Simulation summary

clean Cu(111), ordered monolayer of the carboxylic acid C3H6O2 (R-COOH → RCOO* + ½ H2, R = ethyl), Γ = 3.64 molecules nm⁻², 1/cell by rev-vdW-DF2 (remark: not checked against measurements) => energy of reaction per attached molecule starting from the unfunctionalised substrate and the gas (negative if downhill) -0.70 eV, area-normalized reaction energy with respect to the uncoated substrate and the vapor (negative values favorable) -2.5 eV/nm², bare-substrate work function 5.07 eV
pristine α-Al₂O₃(0001), ordered monolayer of the alcohol C8H18O (R-OH → RO* + H*, R = octyl, H* on a surface anion), Γ = 2.56 molecules nm⁻², 1/cell by rev-vdW-DF2 (remark: not checked against measurements) => energy of reaction per attached molecule starting from the unfunctionalised substrate and the gas (negative if downhill) -2.26 eV, area-normalized reaction energy with respect to the uncoated substrate and the vapor (negative values favorable) -5.8 eV/nm²